Simulation summary

HSE06 ΔSCF on r2SCAN geometries predicts that Au at an interstitial site in 4H-silicon carbide (4H polytype, charge -1, on the Si site with 4 C at 1.88 to 1.89 Å, atom: Si with 3 C at 1.86 to 1.98 Å, 1 Au at 2.27 Å and 5 Si at 2.34 to 2.48 Å, part of the defect) (remark: such values missed their lab check; the frozen core may make Si's shifts 10 to 20% too large) has a core-level Si 2p binding-energy shift (relative to the mean over Si's sites in the perfect crystal) of -0.82 eV.

HSE06 ΔSCF gives a Si atom (bonded to 1 H at 1.50 Å and 4 O at 1.65 to 1.78 Å; bonded to the added H; 5.1 Å into the amorphous SiO2 from the other interface) at interstitial H (charge -1; 6.0 Å into the amorphous SiO2 from the interface) in a stack of SiO₂-on-silicon system with (111) substrate orientation (remark: atoms' shifts narrowly missed their lab check; one small model of the interface; the frozen core made Si's shifts 12% too large in test molecules; includes this model's interface dipole) a core-level Si 2p binding-energy shift (relative to the mean line inside the Si without the defect) of 1.80 eV.